Computed values

polar orthorhombic (Pca21) ZrO2 with La on 6.25% of the cation sites and compensating vacancies on 1.56% of the O sites, fully relaxed, one Zr30La2O63 special quasirandom structure (SQS), single-domain, x_1 along the long axis and x_3 along P, with P referenced to fluorite by r²SCAN (remark: not checked against measurements) => stiffness coefficient C44 80 GPa, stiffness coefficient C55 70 GPa, stiffness coefficient C66 102 GPa
polar orthorhombic (Pca21) HfO2 with La on 6.25% of the cation sites and compensating vacancies on 1.56% of the O sites, (111) film at +1% biaxial strain, one quasi-random Hf30La2O63 cell, single domain, axis 1 the long one and 3 along the polarization as counted from fluorite by LDA (remark: not checked against measurements) => stiffness coefficient C44 87 GPa, stiffness coefficient C55 81 GPa, stiffness coefficient C66 116 GPa
Hf0.5Zr0.5O2:Ce (Pca2₁, Ce on 12.5% of cation sites), (001)-oriented film, ε = -2% (biaxial), one Hf14Zr14Ce4O64 special quasirandom structure, monodomain, x1 along the long cell axis, x3 along P referenced to fluorite by LDA (remark: not checked against measurements) => stiffness coefficient C44 86 GPa, stiffness coefficient C55 92 GPa, stiffness coefficient C66 134 GPa
polar orthorhombic (Pca21) HfO2 with Ba on 3.12% of the cation sites and compensating vacancies on 1.56% of the O sites, (111)-oriented film, ε = +2% (biaxial), one Hf31BaO63 special quasirandom structure, monodomain, x1 along the long cell axis, x3 along P referenced to fluorite by PBEsol (remark: not checked against measurements) => stiffness coefficient C44 80 GPa, stiffness coefficient C55 65 GPa, stiffness coefficient C66 102 GPa
o-Hf0.5Zr0.5O2 (Pca2₁, polar), (101)-oriented film, ε = -2% (biaxial), one Hf16Zr16O64 special quasirandom structure, monodomain, x1 along the long cell axis, x3 along P referenced to fluorite by LDA (remark: not checked against measurements) => stiffness coefficient C44 97 GPa, stiffness coefficient C55 107 GPa, stiffness coefficient C66 150 GPa
Ce-substituted polar orthorhombic HfO2 (6.25% of cation sites) with plane-by-plane dopant filling of adjacent cation planes normal to the Pca2_1 c axis, mechanically free, Hf30Ce2O64 cell, monodomain, long axis as 1, polarization as 3, sign of P taken from the fluorite reference by LDA (remark: not checked against measurements) => stiffness coefficient C44 93 GPa, stiffness coefficient C55 95 GPa, stiffness coefficient C66 136 GPa
polar orthorhombic (Pca21) HfO2 with Sc on 6.25% of the cation sites and Nb on 6.25% of the cation sites, fully relaxed, one Hf28Sc2Nb2O64 special quasirandom structure (SQS), single-domain, x_1 along the long axis and x_3 along P, with P referenced to fluorite by r²SCAN (remark: not checked against measurements) => stiffness coefficient C44 94 GPa, stiffness coefficient C55 89 GPa, stiffness coefficient C66 132 GPa
polar orthorhombic (Pca21) HfO2 with Yb on 18.8% of the cation sites and compensating vacancies on 4.69% of the O sites, fully relaxed, one Hf26Yb6O61 special quasirandom structure (SQS), single-domain, x_1 along the long axis and x_3 along P, with P referenced to fluorite by r²SCAN (remark: not checked against measurements; the polar phase is strongly distorted; a more distorted form of the stress-free polar phase is lower) => stiffness coefficient C44 65 GPa, stiffness coefficient C55 57 GPa, stiffness coefficient C66 86 GPa
HfO2:Ce (Pca2₁, Ce on 25% of cation sites), fully relaxed, one Hf24Ce8O64 special quasirandom structure (SQS), single-domain, x_1 along the long axis and x_3 along P, with P referenced to fluorite by LDA (remark: not checked against measurements) => stiffness coefficient C44 79 GPa, stiffness coefficient C55 76 GPa, stiffness coefficient C66 105 GPa
orthorhombic (oIII, Pca2_1) Hf0.5Zr0.5O2 with 1.56% of its oxygen sites left vacant without charge compensation, (111)-oriented film, ε = 0% (biaxial), one Hf16Zr16O63 special quasirandom structure, monodomain, x1 along the long cell axis, x3 along P referenced to fluorite by r²SCAN+rVV10 (remark: not checked against measurements) => stiffness coefficient C44 92 GPa, stiffness coefficient C55 94 GPa, stiffness coefficient C66 134 GPa
polar orthorhombic (Pca21) ZrO2 with Gd on 6.25% of the cation sites and compensating vacancies on 1.56% of the O sites, fully relaxed, one Zr30Gd2O63 special quasirandom structure (SQS), single-domain, x_1 along the long axis and x_3 along P, with P referenced to fluorite by LDA (remark: not checked against measurements) => stiffness coefficient C44 72 GPa, stiffness coefficient C55 77 GPa, stiffness coefficient C66 112 GPa
polar orthorhombic (Pca21) ZrO2 with La on 6.25% of the cation sites and Ta on 6.25% of the cation sites, fully relaxed, one Zr28La2Ta2O64 special quasirandom structure (SQS), single-domain, x_1 along the long axis and x_3 along P, with P referenced to fluorite by r²SCAN (remark: not checked against measurements) => stiffness coefficient C44 81 GPa, stiffness coefficient C55 74 GPa, stiffness coefficient C66 110 GPa
polar orthorhombic (Pca21) Hf0.5Zr0.5O2 with Mg on 3.12% of the cation sites and W on 3.12% of the cation sites, stress-free, one quasi-random Hf15Zr15MgWO64 cell, single domain, axis 1 the long one and 3 along the polarization as counted from fluorite by LDA (remark: not checked against measurements) => stiffness coefficient C44 88 GPa, stiffness coefficient C55 93 GPa, stiffness coefficient C66 130 GPa
polar orthorhombic (Pca21) HfO2 with La on 6.25% of the cation sites and Ta on 6.25% of the cation sites, (001)-oriented film, ε = 0% (biaxial), one Hf28La2Ta2O64 special quasirandom structure, monodomain, x1 along the long cell axis, x3 along P referenced to fluorite by LDA (remark: not checked against measurements) => stiffness coefficient C44 91 GPa, stiffness coefficient C55 92 GPa, stiffness coefficient C66 132 GPa
polar orthorhombic (Pca21) Hf0.5Zr0.5O2 with Lu on 6.25% of the cation sites and compensating vacancies on 1.56% of the O sites, (001)-oriented film, ε = +2% (biaxial), one Hf15Zr15Lu2O63 special quasirandom structure, monodomain, x1 along the long cell axis, x3 along P referenced to fluorite by PBEsol (remark: not checked against measurements) => stiffness coefficient C44 77 GPa, stiffness coefficient C55 63 GPa, stiffness coefficient C66 94 GPa
polar orthorhombic (Pca21) HfO2 with Y on 6.25% of the cation sites and compensating vacancies on 1.56% of the O sites, (111) film at -3% biaxial strain, one quasi-random Hf30Y2O63 cell, single domain, axis 1 the long one and 3 along the polarization as counted from fluorite by r²SCAN+rVV10 (remark: not checked against measurements) => stiffness coefficient C44 93 GPa, stiffness coefficient C55 93 GPa, stiffness coefficient C66 134 GPa
polar orthorhombic (Pca21) ZrO2 with Ba on 3.12% of the cation sites and compensating vacancies on 1.56% of the O sites, (001) film at -2% biaxial strain, one quasi-random Zr31BaO63 cell, single domain, axis 1 the long one and 3 along the polarization as counted from fluorite by PBEsol (remark: not checked against measurements) => stiffness coefficient C44 82 GPa, stiffness coefficient C55 88 GPa, stiffness coefficient C66 124 GPa
polar orthorhombic (Pca21) Hf0.5Zr0.5O2 with Zn on 3.12% of the cation sites and compensating vacancies on 1.56% of the O sites, fully relaxed, one Zr16Hf15ZnO63 special quasirandom structure (SQS), single-domain, x_1 along the long axis and x_3 along P, with P referenced to fluorite by PBEsol (remark: not checked against measurements) => stiffness coefficient C44 79 GPa, stiffness coefficient C55 79 GPa, stiffness coefficient C66 114 GPa
polar orthorhombic (Pca21) Hf0.5Zr0.5O2 with In on 12.5% of the cation sites and Ta on 12.5% of the cation sites, fully relaxed, one Hf12Zr12In4Ta4O64 special quasirandom structure (SQS), single-domain, x_1 along the long axis and x_3 along P, with P referenced to fluorite by HSE06 (remark: not checked against measurements) => stiffness coefficient C44 89 GPa, stiffness coefficient C55 73 GPa, stiffness coefficient C66 116 GPa
polar orthorhombic (Pca21) Hf0.5Zr0.5O2 with Ni on 9.38% of the cation sites and compensating vacancies on 4.69% of the O sites, fully relaxed, one Zr15Hf14Ni3O61 special quasirandom structure (SQS), single-domain, x_1 along the long axis and x_3 along P, with P referenced to fluorite by PBEsol (remark: not checked against measurements; the gap is narrow, which makes responses unsure) => stiffness coefficient C44 59 GPa, stiffness coefficient C55 67 GPa, stiffness coefficient C66 81 GPa
Si-doped Pca21 ZrO2, 12.5% of cation sites, with (100)-layered dopants occupying adjacent cation planes in sequence, mechanically free, Zr28Si4O64 cell, monodomain, long axis as 1, polarization as 3, sign of P taken from the fluorite reference by r²SCAN (remark: not checked against measurements) => stiffness coefficient C44 80 GPa, stiffness coefficient C55 60 GPa, stiffness coefficient C66 100 GPa
polar orthorhombic (Pca21) Hf0.5Zr0.5O2 with Er on 6.25% of the cation sites and compensating vacancies on 1.56% of the O sites, fully relaxed, one Hf15Zr15Er2O63 special quasirandom structure (SQS), single-domain, x_1 along the long axis and x_3 along P, with P referenced to fluorite by HSE06 (remark: not checked against measurements) => stiffness coefficient C44 88 GPa, stiffness coefficient C55 76 GPa, stiffness coefficient C66 114 GPa
HfO2:(Ta,N) in the polar Pca2₁ phase, 12.5% cation-site Ta and 6.25% anion-site N, fully relaxed, one Hf28Ta4O60N4 special quasirandom structure (SQS), single-domain, x_1 along the long axis and x_3 along P, with P referenced to fluorite by LDA (remark: not checked against measurements) => stiffness coefficient C44 95 GPa, stiffness coefficient C55 102 GPa, stiffness coefficient C66 144 GPa
polar orthorhombic (Pca21) ZrO2 with Cr on 6.25% of the cation sites and compensating vacancies on 1.56% of the O sites, stress-free, one quasi-random Zr30Cr2O63 cell, single domain, axis 1 the long one and 3 along the polarization as counted from fluorite by HSE06 (remark: not checked against measurements) => stiffness coefficient C44 83 GPa, stiffness coefficient C55 65 GPa, stiffness coefficient C66 112 GPa